Calculated properties

When Be4 O1 S3 (Pmn2<sub>1</sub>, #31) (partner: Ag(111), face: (0 1 0)) is calculated with r2SCAN+rVV10, the interfacial adhesion work W<sub>adh</sub> with Ag(111) at the r²SCAN+rVV10 level is 0.66 J m-2, the wetting ratio W<sub>ad</sub>/2γ with Ag(111) (r²SCAN+rVV10) is 0.28 and the r2SCAN+rVV10 interfacial energy with Ag(111) is 1.24 J m-2. When the BaTi<sub>0.75</sub>Hf<sub>0.25</sub>O<sub>3</sub>–Pb<sub>0.5</sub>Sr<sub>0.5</sub>HfO<sub>3</sub> heterointerface grown on KTa<sub>0.75</sub>Nb<sub>0.25</sub>O<sub>3</sub>(001) is calculated with a dielectric-dependent hybrid+SOC, the valence-band offset (BaTi0.75Hf0.25O3 minus Pb0.5Sr0.5HfO3) is -0.648 eV, the calculated E<sub>g</sub>(BaTi0.75Hf0.25O3) is 3.46 eV and the calculated E<sub>g</sub>(Pb0.5Sr0.5HfO3) is 3.88 eV. We ran r2SCAN+rVV10 on a bilayer with WSTe on top of MoTeS (remark: unreliable, as it has next to no gap) and found that its interlayer adhesion energy is 18.9 meV Å⁻², its d<sub>int</sub> is 3.60 Å and its interface dipole is -0.554 eV. When P63/mmc MoSe2(0001) on F-43m InP(111)A, fit 3 is calculated with r2SCAN+rVV10 with HSE06 band edges, the valence-band offset (MoSe<sub>2</sub> minus InP) is -0.473 eV and the conduction-band offset (MoSe<sub>2</sub> minus InP) is -0.453 eV. When the VSe<sub>2</sub>/1L-HfSe<sub>2</sub> junction is calculated with r2SCAN+rVV10 with HSE06 band edges (remark: this method failed a lab check: a barrier's change between two contacts, against spectra), the E<sub>c</sub> − E<sub>F</sub> at the interface is 0.455 eV and the E<sub>F</sub> − E<sub>v</sub> at the interface is 0.681 eV. When tetragonal MgSiAs<sub>2</sub> (100)/hexagonal GdInO<sub>3</sub> (11-20) is calculated with r2SCAN+rVV10, the work of interfacial separation is 1.28 J m-2, the minimum distance across the interface d<sub>min</sub> is 1.63 Å and the interface dipole is 1.23 eV. When the SrSnO<sub>3</sub>–Ag<sub>0.5</sub>Na<sub>0.5</sub>TaO<sub>3</sub> heterointerface grown on AgTaO<sub>3</sub>(001) is calculated with a dielectric-dependent hybrid+SOC (remark: this method failed a lab check: barrier for electrons), the conduction-band offset (Ag0.5Na0.5TaO3 minus SrSnO3) is -0.0342 eV. When Fm-3m HfC(100) on Fm-3m Cu(100) is calculated with r2SCAN+rVV10, the work of interfacial separation is 2.34 J m-2, the minimum distance across the interface d<sub>min</sub> is 2.02 Å and the junction contact potential is -0.707 eV. We ran r2SCAN+rVV10 with HSE06 band edges on orthorhombic SrHfO<sub>3</sub> (101) on top of cubic SrTiO<sub>3</sub> (100), lattice match 3 and found that its valence-band offset (SrHfO<sub>3</sub> minus SrTiO<sub>3</sub>) is -0.402 eV and its conduction-band offset (SrHfO<sub>3</sub> minus SrTiO<sub>3</sub>) is 2.01 eV. When MoSi2-type TaNi<sub>2</sub> (001)/monoclinic Sc<sub>2</sub>Si<sub>2</sub>O<sub>7</sub> (010) is calculated with r2SCAN+rVV10, the minimum distance across the interface d<sub>min</sub> is 1.93 Å and the interface dipole is 1.95 eV. When orthorhombic RuB<sub>2</sub> (001)/tetragonal ScVO<sub>4</sub> (101) is calculated with r2SCAN+rVV10 (remark: this method failed a lab check: work of separation), the work of interfacial separation is 1.43 J m-2. We ran r2SCAN+rVV10 on Fm-3m CoSi2(111) on P42/mnm MoO2(101) and found that its work of interfacial separation is 1.97 J m-2 and its minimum distance across the interface d<sub>min</sub> is 1.68 Å. When hexagonal MnTe (11-20) on top of cubic BeS (110), lattice match 2 is calculated with r2SCAN+rVV10 with HSE06 band edges, the valence-band offset (MnTe minus BeS) is 2.00 eV and the conduction-band offset (MnTe minus BeS) is -1.02 eV. We ran DFT (r2SCAN) on Ga2 O6 Sr3 (R3, #146) and found that its ΔE<sub>f</sub> is -2.63 eV atom⁻¹. We ran r2SCAN+rVV10 with HSE06 band edges on the orthorhombic Mo<sub>2</sub>C (111)/tetragonal Sr<sub>4</sub>As<sub>2</sub>O (001) interface (remark: this method failed a lab check: a barrier's change between two metals on one substrate) and found that its E<sub>c</sub> − E<sub>F</sub> at the interface is 0.330 eV and its E<sub>F</sub> − E<sub>v</sub> at the interface is 1.42 eV. We ran r2SCAN+rVV10 on R-3 CaPtF6(01-12) on P-3m1 BaMg2As2(0001) and found that its work of interfacial separation is 2.08 J m-2, its minimum distance across the interface d<sub>min</sub> is 1.87 Å and its interface dipole is 1.48 eV. We ran r2SCAN+rVV10 on tetragonal FePt (100)/tetragonal MoO<sub>2</sub> (100) and found that its minimum distance across the interface d<sub>min</sub> is 1.82 Å and its junction contact potential is -2.36 eV. We ran r2SCAN+rVV10 with HSE06 band edges on rhombohedral ZnPdF<sub>6</sub> (0001) on top of rhombohedral Al<sub>2</sub>O<sub>3</sub> (0001), lattice match 2 and found that its valence-band offset (ZnPdF<sub>6</sub> minus Al<sub>2</sub>O<sub>3</sub>) is -2.11 eV and its conduction-band offset (ZnPdF<sub>6</sub> minus Al<sub>2</sub>O<sub>3</sub>) is -6.40 eV. We ran r2SCAN+rVV10 on trigonal CaMg<sub>2</sub>Bi<sub>2</sub> (0001)/rhombohedral ZnPtF<sub>6</sub> (01-12) and found that its work of interfacial separation is 1.68 J m-2, its minimum distance across the interface d<sub>min</sub> is 1.86 Å and its interface dipole is -2.89 eV. We ran r2SCAN+rVV10 on cubic ScPt (110)/hexagonal MoSe<sub>2</sub> (0001) (remark: this method failed a lab check: work of separation) and found that its work of interfacial separation is 0.947 J m-2. When a bilayer with WTeSe on top of SnS is calculated with r2SCAN+rVV10 with HSE06 band edges, the conduction-band offset (WTeSe minus SnS) is -0.890 eV. We ran r2SCAN+rVV10 on tetragonal TiAl (001)/cubic TiW (100) [bcc (100)] and found that its work of interfacial separation is 3.94 J m-2, its minimum distance across the interface d<sub>min</sub> is 2.59 Å and its junction contact potential is 0.830 eV. We ran r2SCAN+rVV10 with HSE06 band edges on Fm-3m NdSe(100) on Pm-3m BaZrO3(100) (remark: this method failed a lab check: a barrier's change between two metals on one substrate; 4f levels left out) and found that its E<sub>c</sub> − E<sub>F</sub> at the interface is 0.101 eV and its E<sub>F</sub> − E<sub>v</sub> at the interface is 4.58 eV. When the hexagonal Sr (0001)/wurtzite-derived Zn<sub>2</sub>PN<sub>3</sub> (100) interface is calculated with r2SCAN+rVV10 with HSE06 band edges (remark: this method failed a lab check: a barrier's change between two metals on one substrate), the E<sub>c</sub> − E<sub>F</sub> at the interface is 1.99 eV and the E<sub>F</sub> − E<sub>v</sub> at the interface is 2.22 eV.